First-principles data

We ran PBEsol on MgTa$_{2}$O$_{6}$ (magnesium tantalum oxide) (P4$_{2}$/mnm) (biaxially strained by -3% in the (001) plane) and found that its electron effective mass is 1.30 m0.
We ran TPSS on CaCu$_{4}$Sb$_{2}$ (calcium copper antimonide) (P4$_{2}$/mnm) (remark: doubtful: it includes the strain energy of another functional's geometry) and found that its ΔH$_{f}$ is -0.2 eV atom⁻¹.
When the Nb-W-Cr compound NbWCr$_{4}$ (Pmma) is calculated with r²SCAN, the average DOS within approximately ±0.4 eV of the Fermi level is 1.142 states/eV per atom.
When orthorhombic NiGe (Pnma) (biaxially strained by -1% in the (001) plane) is calculated with LDA, the average DOS within approximately ±0.2 eV of the Fermi level is 0.312 states/eV per atom.